Computed values

InMg$_{3}$Pt$_{4}$ in I4/mmm / r2SCAN / field gradient Vzz (Pt): 16.9 ×10²¹ V/m² / field gradient's asymmetry (Pt): 0.12
MgHgSeS in R3m / r2SCAN+rVV10 / field gradient Vzz (Hg): -3.11 ×10²¹ V/m² / field gradient's asymmetry (Hg): 0.00
CaGa$_{2}$Pt$_{4}$ in P4$_{2}$/mnm / r2SCAN / field gradient Vzz (Pt): -13.8 ×10²¹ V/m² / field gradient's asymmetry (Pt): 0.43
Ge$_{2}$HgS$_{2}$ in R$\bar{3}$m / r2SCAN+rVV10 / field gradient Vzz (Hg): 3.22 ×10²¹ V/m² / field gradient's asymmetry (Hg): 0.00 / quadrupole coupling size (Hg): 30.2 MHz / highest NQR line (Hg): 15.1 MHz
FHg$_{2}$O$_{3}$P in Ibam / r2SCAN / field gradient Vzz (Hg): -36.6 ×10²¹ V/m² / field gradient's asymmetry (Hg): 0.04 / quadrupole coupling size (Hg): 342 MHz / highest NQR line (Hg): 171 MHz
AuCl$_{2}$Rb in R$\bar{3}$m / r2SCAN+rVV10 / field gradient Vzz (Au): -39.7 ×10²¹ V/m² / field gradient's asymmetry (Au): 0.00
AlHfIrRh in I$\bar{4}$m2 / r2SCAN / field gradient Vzz (Ir): 7.04 ×10²¹ V/m² / field gradient's asymmetry (Ir): 0.00 / quadrupole coupling size (Ir): 139 MHz / highest NQR line (Ir): 69.4 MHz
Ce$_{2}$In$_{8}$Ir in P4/mmm / r2SCAN / field gradient Vzz (Ir): -1.39 ×10²¹ V/m² / field gradient's asymmetry (Ir): 0.00 / quadrupole coupling size (Ir): 27.5 MHz / highest NQR line (Ir): 13.7 MHz
HfPt9In2 in P4/mmm / r2SCAN / field gradient Vzz (Hf): -2.24 ×10²¹ V/m² / quadrupole coupling size (Hf): 182 MHz / highest NQR line (Hf): 39.0 MHz
Bi$_{3}$OSr$_{5}$ in I4/mcm / r2SCAN+rVV10 / field gradient Vzz (O): -0.52 ×10²¹ V/m² / field gradient's asymmetry (O): 0.01 / quadrupole coupling size (O): 0.325 MHz / highest NQR line (O): 0.097 MHz
Ca5Au2 in C2/c / r2SCAN / field gradient Vzz (Au): 9.85 ×10²¹ V/m² / field gradient's asymmetry (Au): 0.56 / quadrupole coupling size (Au): 130 MHz / highest NQR line (Au): 68.5 MHz
Fe$_{5}$PtRh$_{2}$ in I4/mmm / r2SCAN / field gradient Vzz (Pt): 5.04 ×10²¹ V/m² / field gradient's asymmetry (Pt): 0.00
Co$_{3}$Pt in Pmmn / r2SCAN / field gradient Vzz (Pt): -0.91 ×10²¹ V/m² / field gradient's asymmetry (Pt): 0.37
AuPdZn$_{4}$ in C2/m / r2SCAN / field gradient Vzz (Au): 4.38 ×10²¹ V/m² / field gradient's asymmetry (Au): 0.84
L12 Ir$_{3}$Sc in Pm$\bar{3}$m / r2SCAN / field gradient Vzz (Ir): -8.36 ×10²¹ V/m² / field gradient's asymmetry (Ir): 0.00 / quadrupole coupling size (Ir): 165 MHz / highest NQR line (Ir): 82.5 MHz
CuIrTa in Imm2 / r2SCAN / field gradient Vzz (Ir): 12.8 ×10²¹ V/m² / field gradient's asymmetry (Ir): 0.67